According to DFT (PBEsol), GeSi3 [P-4m2] has a V/N of 21 Å³/atom.
At the PET-OMat-S (machine-learned potential) level, Ge5C3 [Cm] (+1% (001) biaxial strain) shows a V/N of 15 Å³/atom.